According to HSE06 on r2SCAN geometries, an O atom (bonded to 2 In and 2 Zn; 2.57 Å from the defect) at an O vacancy (charge 0; the missing O was bonded to 1 In, 2 Ga and 1 Zn; nearest metals Ga at 1.5 Å, Zn at 1.7 Å, Ga at 2.4 Å, In at 2.5 Å and In at 3.5 Å) in a-InGaZnO4 obtained at a quenching rate of 270 K ps⁻¹ (remark: such values missed their lab check; a learned potential made the glass) has an oxygen-17 quadrupolar coupling C_Q of -1.77 MHz.

At the harmonic transition-state theory on rev-vdW-DF2 level, dissociation of adsorbed C2H6 into C2H5* and H* on Si-terminated NbSi2(10-12) (remark: this method missed its lab check on barriers) shows a base-10 logarithm of the forward reaction rate constant in s⁻¹ at 200 °C of 0.7, a base-10 logarithm of the forward reaction rate constant in s⁻¹ at 300 °C of 2.4, a base-10 logarithm of the forward reaction rate constant in s⁻¹ at 400 °C of 3.7, a 300 °C reverse rate constant per site at unit coverages, log10(k/s⁻¹) of 0.3 and a log10 of the reactive sticking probability at 300 °C of -9.6.

According to r2SCAN with HSE06 band edges, the Mg_Ge defect in tetragonal GeSi3 (space group P-4m2, No. 115) (alloy with ordered site occupancies) (remark: this method missed its lab check) has a most positive stable charge state of 0.00 e.

At the scalar-relativistic r2SCAN level, a pair of neutral Nb and Te atoms in vacuum (spin treatment: unrestricted, state: lowest found) shows a ⟨S²⟩ at 0.35 Å of 3.76, a ⟨S²⟩ at 0.4 Å of 0.76, a ⟨S²⟩ at 0.45 Å of 0.77, a ⟨S²⟩ at 0.5 Å of 15.77, a ⟨S²⟩ at 0.6 Å of 0.75 and a ⟨S²⟩ at 0.7 Å of 0.75.

According to B2GP-PLYP-D3(BJ)//ωB97X-D3(BJ), the gas-phase dissociative ionization e⁻ + LaOBr → LaO + Br⁺ + 2 e⁻ (remark: not checked against measurements) has a thermochemical threshold at 0 K of 16.04 eV.

At the ωB97M(2)//PBE0-D3(BJ) level, the gas-phase reaction InMe2(Me-amd) → InMe2 + Me-amd (Me-amd: N,N'-dimethylacetamidinato) (remark: not checked against measurements) shows a bond dissociation energy at 298 K (as an enthalpy) of 363.6 kJ/mol.

At the r2SCAN with HSE06 band edges level, the Re_Mg defect in rock-salt MgO (remark: the carriers may be the host's own; a charge may not be stable) shows a most positive stable charge state of 4 e.

According to HISS, an O vacancy with 2 N in place of 2 O beside it near the interface of amorphous SiO2 on amorphous InGaZnO4 (model 2) (2.3 Å into the amorphous InGaZnO4 from interface 1) (remark: one site in one model; a metastable level in HSE06; the glass itself may hold the carrier; includes a wider rearrangement of the stack; an unsure charge correction; its depth differs with its charge; the same calculation in HSE06 missed its lab check) has an ε(+3/+2) − E_VBM, a-InGaZnO4 of 2.90 eV.